wurtzite GaN(0001) capacitor with N-terminated WN(0001) electrodes under short-circuit boundary conditions, 8 cation planes thick, NiAs-type WN strained to fit the film, abrupt single-domain model | r2SCAN+rVV10 (remark: this method missed its lab check; an electrode reconstructed; includes any change in the interface's bonding) | change in electron barrier height on polarisation reversal (pointing away from the electrode minus towards it): -0.08 eV | electron barrier change ΔΦ$_{n}$ upon switching, scaled to the thick-film limit (polarization away from the electrode minus toward it): -0.08 eV | eff. screening length: -0.003 Å
Al(111)/wz-Al$_{0.67}$Sc$_{0.33}$N(0001)/Al(111) heterostructure under short-circuit conditions, 8 cation planes thick, ordered alloy with zigzag chains of the rarer cation, fcc Al strained to fit the film, abrupt single-domain model, with 1/3 H added for each outermost cation at its top interface, at the bottom electrode | TASK on r2SCAN+rVV10 geometries (remark: the same calculation in r2SCAN+rVV10 missed its lab check; an electrode reconstructed; includes any change in the interface's bonding) | change in electron barrier height on polarisation reversal (pointing away from the electrode minus towards it): -0.40 eV